Calculated properties

Formula & System & Method & Remark & O 1s binding energy shift without final-state effects, relative to the O average in the defect-free film [eV] & Defect-induced initial-state shift in the O 1s binding energy of the same atom [eV] \\
\hline
amorphous form of InGaZnO4 & O atom (bonded to 3 In and 1 Zn; 3.31 Å from the defect) at an O vacancy (charge +2; the missing O was bonded to 2 In and 1 Zn; nearest metals In at 1.9 Å, In at 2.3 Å, Zn at 2.4 Å, Ga at 3.4 Å and Ga at 3.5 Å) & r2SCAN & not checked against measurements; a learned potential made the glass; includes a lasting rearrangement of the glass; without the cell's charged background, about 0.2 eV higher per unit of positive charge; with the core hole its sign may differ & 0.48 & 0.07 \\
amorphous oxide with a metal composition of In:Ga:Zn = 4:1:1 & O atom (bonded to 3 In; 3.81 Å from the defect) at interstitial H (charge -1; as a hydroxyl; nearest metals Zn at 2.5 Å, In at 2.8 Å, In at 2.8 Å, Ga at 3.0 Å and Ga at 3.1 Å) & r2SCAN & not checked against measurements; a learned potential made the glass; it may ionize in a larger cell; metals trap two of the electrons, and in HSE06 such forms are almost never as stable as charge +1; without the cell's charged background, about 0.2 eV higher per unit of positive charge; with the core hole its sign may differ & -0.44 & 0.17 \\
amorphous oxide with a metal composition of In:Ga:Zn = 1:3:2 & O atom (bonded to 1 In, 1 Ga and 1 Zn; 3.58 Å from the defect) at interstitial H (charge +1; as a hydroxyl; nearest metals Zn at 2.4 Å, Zn at 2.5 Å, In at 2.6 Å, Zn at 2.7 Å and Zn at 3.0 Å) & r2SCAN & not checked against measurements; a learned potential made the glass; without the cell's charged background, about 0.2 eV higher per unit of positive charge; with the core hole its sign may differ & -0.52 & -0.03 \\
amorphous oxide with a metal composition of In:Ga:Zn = 1:2:1 & O atom (bonded to 3 Ga; 2.48 Å from the defect) at interstitial H (charge -1; as H on metal; nearest metals Ga at 1.5 Å, Ga at 2.7 Å, In at 2.8 Å, Ga at 3.0 Å and Ga at 3.0 Å) & r2SCAN & not checked against measurements; a learned potential made the glass; usually not the lowest form at this charge; includes a lasting rearrangement of the glass; without the cell's charged background, about 0.2 eV higher per unit of positive charge; with the core hole its sign may differ & 0.32 & -0.01 \\
amorphous form of Ga2O3 & O atom (bonded to 3 Ga; to 4 Ga without the defect; 2.45 Å from the defect) at an O vacancy holding one H (charge -1; as H on metal; the missing O was bonded to 4 Ga; nearest metals Ga at 1.2 Å, Ga at 1.5 Å, Ga at 3.2 Å, Ga at 3.4 Å and Ga at 3.4 Å) & r2SCAN & not checked against measurements; a learned potential made the glass; metals trap two of the electrons, and in HSE06 such forms are almost never as stable as charge +1; without the cell's charged background, about 0.2 eV higher per unit of positive charge; with the core hole its sign may differ & -0.52 & -0.58 \\
amorphous oxide with a metal composition of In:Ga:Zn = 2:2:1 & O atom (neighbours Ga at 1.81 Å (which has 4 O), Ga at 1.84 Å (4 O), In at 2.20 Å (6 O); 2.38 Å from the defect) at interstitial H (charge -1; as H on metal; nearest metals In at 1.7 Å, Ga at 2.5 Å, Ga at 2.6 Å, Ga at 3.3 Å and Ga at 3.3 Å) & r2SCAN & not checked against measurements; a learned potential made the glass; the structure isn't a minimum in HSE06; usually not the lowest form at this charge; without the cell's charged background, about 0.2 eV higher per unit of positive charge; with the core hole its sign may differ & -0.23 & -0.91 \\
amorphous In-Ga-Zn oxide (In:Ga:Zn = 1:1:2) & O atom (bonded to 1 In and 3 Zn; 3.73 Å from the defect) at interstitial H (charge +1; as a hydroxyl; nearest metals Zn at 2.3 Å, Zn at 2.5 Å, Ga at 2.5 Å, In at 2.9 Å and Ga at 3.0 Å) & r2SCAN & not checked against measurements; a learned potential made the glass; without the cell's charged background, about 0.2 eV higher per unit of positive charge; with the core hole its sign may differ & -0.01 & -0.10 \\
amorphous In-Ga-Zn oxide (In:Ga:Zn = 3:1:1) & O atom (bonded to 2 In and 2 Ga; 2.77 Å from the defect) at interstitial H (charge -1; as H on metal; nearest metals Zn at 1.7 Å, In at 1.9 Å, In at 3.0 Å, In at 3.3 Å and Ga at 3.4 Å) & r2SCAN & not checked against measurements; a learned potential made the glass; usually not the lowest form at this charge; without the cell's charged background, about 0.2 eV higher per unit of positive charge; with the core hole its sign may differ & -0.02 & 0.03 \\
amorphous oxide with a metal composition of In:Ga:Zn = 2:1:3 & O atom (bonded to 2 In, 1 Ga and 1 Zn; 2.65 Å from the defect) at interstitial H (charge -1; as H on metal; nearest metals Ga at 1.6 Å, Ga at 2.0 Å, Zn at 2.6 Å, Zn at 3.1 Å and In at 3.3 Å) & r2SCAN & not checked against measurements; a learned potential made the glass; usually not the lowest form at this charge; without the cell's charged background, about 0.2 eV higher per unit of positive charge; with the core hole its sign may differ & -0.02 & -0.06 \\
non-crystalline In-Zn oxide of metal composition In:Zn = 1:2 & O atom (bonded to 2 In and 2 Zn; 3.66 Å from the defect) at interstitial H (charge +1; as a hydroxyl; nearest metals Zn at 2.5 Å, Zn at 2.5 Å, In at 2.7 Å, In at 2.9 Å and Zn at 3.1 Å) & r2SCAN & not checked against measurements; a learned potential made the glass; includes a lasting rearrangement of the glass; without the cell's charged background, about 0.2 eV higher per unit of positive charge; with the core hole its sign may differ & 0.20 & -0.03 \\
amorphous oxide with a metal composition of In:Ga:Zn = 1:3:6 & O atom (bonded to 1 Ga and 2 Zn; 2.93 Å from the defect) at an O vacancy holding two H (charge +2; as one H on metal and a hydroxyl; the missing O was bonded to 1 In, 1 Ga and 2 Zn; nearest metals Ga at 1.9 Å, Zn at 2.0 Å, Zn at 2.2 Å, In at 3.1 Å and Ga at 3.5 Å) & r2SCAN & not checked against measurements; a learned potential made the glass; without the cell's charged background, about 0.2 eV higher per unit of positive charge; with the core hole its sign may differ & -0.33 & 0.03 \\
amorphous oxide with a metal composition of In:Ga:Zn = 2:1:1 & O atom (bonded to 2 In and 1 Ga; 3.91 Å from the defect) at interstitial H (charge -1; as a hydroxyl; nearest metals In at 2.6 Å, In at 2.6 Å, Ga at 2.6 Å, In at 3.0 Å and In at 3.1 Å) & r2SCAN & not checked against measurements; a learned potential made the glass; it may ionize in a larger cell; metals trap two of the electrons, and in HSE06 such forms are almost never as stable as charge +1; includes a lasting rearrangement of the glass; without the cell's charged background, about 0.2 eV higher per unit of positive charge; with the core hole its sign may differ & -0.07 & 0.22 \\